First-principles data

Compound; Functional; Remark; Thermochemical threshold energy at 0 K [eV]
formation of the Zr(OH)⁺/OH⁻ ion pair in electron collisions with free Zr(OH)₂ molecules; r2SCAN-D4//ωB97X-D3(BJ); "not checked against measurements; a ground state's spin is unsure"; 9.92